First-principles data

- tungsten aluminium boride (Cmcm, orthorhombic), gap: HSE06, wavelength: 365, period: 100, width: 30, height: 180: r2SCAN, with independent particles index of refraction of the film at 365 nm 4.13, k (film, λ = 365 nm) 2.42